First-principles data

Nb2Ba6O11 [P1] / DFT (r2SCAN) / bulk modulus B 87 GPa
Al10PtBa3O20 [C2/m] / DFT (r2SCAN) / bulk modulus B 132 GPa